CsCl-type TiRu by DFT-r2SCAN → N(E) within ~0.4 eV of EF 0.249 states/eV per atom
Ba6Ga5N (R-3c, No. 167), Sn-on-Ga substitution (4-fold site), site fraction 1/10 by DFT-HSE06 (remark: doubtful: the average over energy may be far from the value at the Fermi level itself, and can even change the other way) → N(E) within ~0.4 eV of EF 0.404 states/eV per atom